DFT (LDA) run on InV2C [No. 194], Cl-on-C substitution (Cl_C), doped with 12.5% chlorine, biaxially strained by +1.5% in the ordered crystal's own (0001) plane finished: electronic DOS in a window of about ±0.4 eV centered on the Fermi energy = 0.708 states/eV per atom
DFT (r2SCAN) run on BaPtP [P213], Te substituting for P, 25% Te finished: electronic DOS in a window of about ±0.4 eV centered on the Fermi energy = 0.420 states/eV per atom
DFT-PBEsol run on MoTi3N2 [No. 44], (010)-oriented surface, slab thickness = 4.1 Å finished: vacuum work function = 3.35 eV
DFT-PBEsol run on TiZrN [No. 65], (100)-oriented surface, slab thickness = 13.9 Å finished: electronic DOS in a window of about ±0.2 eV centered on the Fermi energy = 0.642 states/eV per atom
DFT-PBE run on GeSiCSn [R3m], (11-20) surface, 3.7 Å film finished: computed minimum direct energy gap = 0.931 eV
DFT-PBE run on wurtzite GaSb, (11-20)-oriented surface, slab thickness = 6.5 Å finished: ionization energy = 4.79 eV; vs measured: GaSb (F-43m): ionisation energy 4.76 eV
DFT-PBEsol run on Ge3C [P63mc], (11-20) surface, 3.7 Å film finished: EA = 3.96 eV
DFT (r2SCAN) run on NaNCO [No. 160], neutral Na monovacancy (VNa), 52-site supercell finished: total magnetic moment per cell = 1 μ_B, largest on-site spin moment = 0.040 μ_B